Cu [No. 225], C-H pair (interstitial C and interstitial H), 108-site supercell, C–H distance 5.08 Å, no shared host neighbors, C coordinated by 6 Cu and H by 6 Cu by r²SCAN => relaxation volume change ΔV_rel on pairing 0.0 Å3, maximum displacement d_max of the host atoms 0.12 Å, partial charge on carbon from Bader analysis -0.93 e, minimum C-Cu distance 1.91 Å, partial charge on hydrogen from Bader analysis -0.28 e, minimum H-Cu distance 1.81 Å